Simulation summary

| Crystal | System | Theory | Remark | Result |
|---|---|---|---|---|
| gas-phase reaction SiH2(NEt2)2 → SiH(NEt2) + HNEt2 | - | ωB97M(2)//PBE0-D3(BJ) | not checked against measurements | Δ‡H at 298 K (one step) 282.2 kJ mol⁻¹ |
| gas-phase reaction SiHMe(OEt)2 → SiMe(OEt) + EtOH | - | ωB97M-V//PBE0-D3(BJ) | not checked against measurements | Δ‡H at 298 K (one step) 324.6 kJ mol⁻¹; Δ‡G (one step, 298 K, 1 bar) 325 kJ mol⁻¹; Δ‡G (one step, 500 K, 1 bar) 325 kJ mol⁻¹; Δ‡G (one step, 700 K, 1 bar) 325 kJ mol⁻¹ |
| gas-phase reaction AgEt → AgH + C2H4 | - | ωB97M(2)//PBE0-D3(BJ) | not checked against measurements | Δ‡H at 298 K (one step) 221.0 kJ mol⁻¹ |
| gas-phase reaction HN(CH3)2 + SiH(OSiH3)3 → H2 + Si(OSiH3)3(N(CH3)2) | second reactant: a molecular model of a hydride; surface modeled: silica | ωB97M-V//ωB97X-D3(BJ) | not checked against measurements | enthalpic barrier at 298 K from infinitely separated reactants along the singlet reaction path 101.1 kJ mol⁻¹ |
| gas-phase reaction SiH3(OMe) → SiH2 + MeOH | - | ωB97M(2)//PBE0-D3(BJ) | not checked against measurements | Δ‡H at 298 K (one step) 320.6 kJ mol⁻¹ |
| gas-phase reaction Sn(tBu)4 → SnH(tBu)3 + Me2C=CH2 | - | ωB97M(2)//PBE0-D3(BJ) | not checked against measurements | Δ‡H at 298 K (one step) 350.6 kJ mol⁻¹ |
| the gas-phase abstraction IrCl(CO)3 + H → Ir(CO)3 + HCl | - | r²SCAN-D4//ωB97X-D3(BJ) | the same calculation in ωB97M-V missed its lab check on activation energies; the saddle lies below the separated products; strong spin-orbit coupling is left out | activation enthalpy at 298 K relative to the separated reactants on the doublet surface -50.4 kJ mol⁻¹ |
| gas-phase reaction SeEt2 → SeHEt + C2H4 | - | r²SCAN-D4//PBE0-D3(BJ) | not checked against measurements | Δ‡H at 298 K (one step) 227.9 kJ mol⁻¹ |
| gas-phase reaction Co(acac)3 + H2 → CoH(acac)2 + Hacac | acac: acetylacetonato | ωB97M(2)//PBE0-D3(BJ) | not checked against measurements; oxidative addition wasn't searched | apparent enthalpy barrier of the single step at 298 K, relative to infinitely separated reactants 185.4 kJ mol⁻¹ |
| gas-phase reaction Bi(OMe)3 + H2O → Bi(OH)(OMe)2 + MeOH | - | r²SCAN-D4//PBE0-D3(BJ) | not checked against measurements; the barrier from the reactants' complex may be much higher | apparent enthalpy barrier of the single step at 298 K, relative to infinitely separated reactants 1.1 kJ mol⁻¹ |
| homogeneous gas reaction Ga(C2H5)3 + H → Ga(CH3CH)(C2H5)2 + H2 (abstraction by H) | - | r²SCAN-D4//ωB97X-D3(BJ) | the same calculation in ωB97M-V missed its lab check on activation energies | activation enthalpy at 298 K relative to the separated reactants on the doublet surface -10.7 kJ mol⁻¹ |
| the gas-phase addition MoOCl3 + HCl → Mo(OH)Cl4 | - | PW6B95-D3(BJ)//ωB97X-D3(BJ) | not checked against measurements | activation enthalpy at 298 K relative to the separated reactants on the doublet surface 46.9 kJ mol⁻¹ |
| gas-phase reaction Be(NEtMe)2 → Be(NHMe)(NEtMe) + C2H4 | - | ωB97M(2)//PBE0-D3(BJ) | not checked against measurements | Δ‡H at 298 K (one step) 295.9 kJ mol⁻¹ |
| reaction of SiH(CH3)3 with SiH4 to form CH3Si(CH3)2SiH3 and H2 in the gas phase | - | PW6B95-D3(BJ)//ωB97X-D3(BJ) | not checked against measurements | enthalpic barrier at 298 K from infinitely separated reactants along the singlet reaction path 287.2 kJ mol⁻¹ |
| gas-phase oxidative addition Ru(PhEt) + NH3 → RuH(PhEt)(NH2) | PhEt: ethylbenzene | r²SCAN-D4//ωB97X-D3(BJ) (ωB97X-V for some structures) | the same calculation in ωB97M-V missed its lab check on activation energies | enthalpic barrier at 298 K from infinitely separated reactants along the triplet reaction path -28.1 kJ mol⁻¹ |
| gas-phase reaction MoCp(allyl)(CO)2 + H2 → MoCpH(CO)2 + propene | - | PBE0-D3(BJ) | not checked against measurements; oxidative addition wasn't searched | apparent enthalpy barrier of the single step at 298 K, relative to infinitely separated reactants 199.2 kJ mol⁻¹; entropy of activation at 298 K and 1 bar (elementary step, from separated reactants) -106 J/(mol K) |